First-principles data

At the PBEsol at r2SCAN's lattice level, Si substituting for Ga (SiGa) in GaN (trigonal C_3v center, charge q = +1) shows an average distance between the defect Si atom and 4 neighboring N atoms of 1.790 Å.